DFT results

## Si(001)-(2×1) slab with the remaining surface sites passivated by hydrogen, gain peak (mostly the antisymmetric stretch of H bonded to two Si) in the infrared difference spectrum (after less before, reacting groups only, field normal to the surface, 20 cm-1 line width) of the step Cl* + H* → HCl(g) (with both atoms from the first of two neighbouring top atoms that aren't dimerised (SiH-Cl and SiH-H); each site atom also has an outer H), 2.4 nm² cell
r2SCAN+rVV10 results
remark: the product may have lower forms
harmonic wavenumber: 1585 1/cm

## OH-covered monoclinic HfO₂(1̄11) (2.3 terminal OH nm⁻², 2.3 bridging OH nm⁻²), band of the antisymmetric C-H stretch of CH2 bonded to C and S (mixed with the antisymmetric C-H stretch of CH3 bonded to C; one mode per cell) at the reacting site after the step OH* + EtSH → SEt* + H2O, 1.3 nm² cell
r2SCAN+rVV10 results
remark: such values missed their lab check in r2SCAN+rVV10; the product may have lower forms
harmonic wavenumber: 3108 1/cm
fundamental frequency in the Morse oscillator model: 2979 1/cm
harmonic frequency of the deuterated isotopologue (D replacing H): 2303 1/cm

## α-cristobalite SiO2(101) with 4.9 single silanols per nm², band of the bend of OH bonded to Si (mixed with the motion of the slab's own bonds; Si-O stretch of OH bonded to Si; 2 modes per cell) at the reacting site before the step O-H* + GaMe3 → O-GaMe2* + CH4, 1.6 nm² cell
DFT-PBEsol results
remark: such values missed their lab check in r2SCAN+rVV10
intensity-weighted mean harmonic frequency: 991 1/cm

## β-Si3N4(0001) with 6.0 NH2 and 6.0 NH per nm², gain peak (mostly the scissor of NH2 bonded to Si) in the infrared difference spectrum (after less before, reacting groups only, field normal to the surface, 20 cm-1 line width) of the step N-H* + Hf(MeCp)2Me(OMe) → N-Hf(MeCp)2(OMe)* + CH4, 1.5 nm² cell
r2SCAN+rVV10 results
remark: such values missed their lab check in r2SCAN+rVV10; the product may have lower forms
harmonic wavenumber: 1516 1/cm